| Formula | System | Theory | min. d(Al–Ni), adsorbate Al to surface Ni [angstrom] | min. d(Cl–Al), adsorbate Cl to surface Al [angstrom] | Largest-magnitude change in Al-Cl bond length on adsorption (signed) [angstrom] | Largest-magnitude change in Al-C bond length on adsorption (signed) [angstrom] |
|---|---|---|---|---|---|---|
| AlMe2Cl adsorbed on the bare NiAl(110) surface | associative (non-dissociative) adsorption at 1.08 nm⁻² | r²SCAN+rVV10 | 2.49 | 2.34 | 0.251 | 0.043 |